At the PBEsol level, Mo1 O8 Sr2 W1 (I-4) shows an optical anisotropy Δn (n_e − n_o) of 0.013.